{"compound": "GaY₄Ge₃", "space_group": "Pmm2", "method": "r2SCAN", "shear modulus [GPa]": 60, "tensile modulus [GPa]": 144}
{"compound": "NiTa2O6", "space_group": "P42/mnm", "method": "r²SCAN+U", "shear modulus [GPa]": 95, "tensile modulus [GPa]": 249}
{"compound": "CdCa₄Se₅", "space_group": "R3m", "method": "r²SCAN+rVV10", "shear modulus [GPa]": 6, "tensile modulus [GPa]": 16}
{"compound": "W₁₆IrSc₁₅N₄₈", "space_group": "P1", "method": "r2SCAN", "shear modulus [GPa]": 76, "tensile modulus [GPa]": 203}
{"compound": "SnPd₄Sb", "space_group": "Pnma", "method": "r2SCAN", "shear modulus [GPa]": 40, "tensile modulus [GPa]": 109}
{"compound": "Zr₄GaN₃", "space_group": "P6₃/mmc", "method": "PBEsol", "shear modulus [GPa]": 120, "tensile modulus [GPa]": 299}
{"compound": "TaCo₂Te₂", "space_group": "Pnma", "method": "r²SCAN+rVV10", "shear modulus [GPa]": 27, "tensile modulus [GPa]": 70}
{"compound": "Ni3CuGa", "space_group": "Pnma", "method": "r2SCAN", "shear modulus [GPa]": 76, "tensile modulus [GPa]": 203}
{"compound": "Pt3SnBi2", "space_group": "Cmcm", "method": "r2SCAN", "shear modulus [GPa]": 34, "tensile modulus [GPa]": 94}
{"compound": "Mg3ZnN", "space_group": "Pm-3m", "method": "r2SCAN", "shear modulus [GPa]": 56, "tensile modulus [GPa]": 135}
{"compound": "orthorhombic CuSrO₂", "method": "r²SCAN+U", "shear modulus [GPa]": 48, "tensile modulus [GPa]": 125}
{"compound": "La2Zn5In", "space_group": "Cmcm", "method": "r2SCAN", "shear modulus [GPa]": 36, "tensile modulus [GPa]": 91}
{"compound": "Zn₃Sr₂Ge", "space_group": "Fmmm", "method": "r²SCAN+rVV10", "shear modulus [GPa]": 27, "tensile modulus [GPa]": 68}
{"compound": "RaGe₄O₉", "space_group": "P321", "method": "r2SCAN", "shear modulus [GPa]": 50, "tensile modulus [GPa]": 128}
{"compound": "Ga₂Co₁₅Ce₂", "space_group": "R3̄m", "method": "r2SCAN", "shear modulus [GPa]": 53, "tensile modulus [GPa]": 142}
{"compound": "GaCaGe", "space_group": "P6₃/mmc", "method": "r2SCAN", "shear modulus [GPa]": 38, "tensile modulus [GPa]": 93}
{"compound": "Y3CuO6", "space_group": "P-1", "method": "r²SCAN+U", "shear modulus [GPa]": 68, "tensile modulus [GPa]": 178}
{"compound": "Ti6N5", "space_group": "C2/m", "method": "PBEsol", "shear modulus [GPa]": 163, "tensile modulus [GPa]": 402}
{"compound": "ScMnBi₂O₆", "space_group": "C2/c", "method": "r2SCAN", "shear modulus [GPa]": 61, "tensile modulus [GPa]": 152}
{"compound": "Zr₂Sb", "space_group": "I4/mmm", "method": "r2SCAN", "shear modulus [GPa]": 36, "tensile modulus [GPa]": 98}
{"compound": "WAl₃₁O₄₈", "space_group": "R3", "method": "r2SCAN", "shear modulus [GPa]": 155, "tensile modulus [GPa]": 386}
{"compound": "Ni₁₉Ge₁₂", "space_group": "C2", "method": "r2SCAN", "shear modulus [GPa]": 62, "tensile modulus [GPa]": 167}
{"compound": "AuLi₃S₂", "space_group": "Ibam", "method": "r²SCAN+rVV10", "shear modulus [GPa]": 22, "tensile modulus [GPa]": 57}
{"compound": "Zn₃Te₂Se", "space_group": "Cc", "method": "r²SCAN+rVV10", "shear modulus [GPa]": 27, "tensile modulus [GPa]": 69}
{"compound": "Fe₂Zr₄N", "space_group": "Fd3̄m", "method": "r2SCAN", "shear modulus [GPa]": 70, "tensile modulus [GPa]": 178}
{"compound": "NiGaSn", "space_group": "F-43m", "method": "r²SCAN+rVV10", "shear modulus [GPa]": 48, "tensile modulus [GPa]": 126}
{"compound": "In₃Rh₄La₂", "space_group": "Cmce", "method": "r2SCAN", "shear modulus [GPa]": 40, "tensile modulus [GPa]": 107}
{"compound": "SnZr₂HfO₈", "space_group": "P2", "method": "r2SCAN", "shear modulus [GPa]": 71, "tensile modulus [GPa]": 187}
{"compound": "Ga₆Ir₇Sc₄", "space_group": "Im3̄m", "method": "r²SCAN+rVV10", "shear modulus [GPa]": 80, "tensile modulus [GPa]": 210}
{"compound": "MgInF5", "space_group": "C2/c", "method": "r2SCAN", "shear modulus [GPa]": 42, "tensile modulus [GPa]": 109}
{"compound": "MnCo", "space_group": "Pm-3m", "method": "r²SCAN+rVV10", "shear modulus [GPa]": 124, "tensile modulus [GPa]": 311}
{"compound": "ScRuSi", "space_group": "P-62m", "method": "r2SCAN", "shear modulus [GPa]": 108, "tensile modulus [GPa]": 267}